DFT results

Compound; Method; Remark; dNN(Pd) at the step foot [Å]; Bader charge at the foot of the step [e]; Size of the Hirshfeld local spin moment at the step foot [μ_B]
a single Mg adatom at a B step (with a triangular microfacet) of Pd(111); DFT (PBEsol); the program warned about an electronic state; 2.56; 1.40; 0.00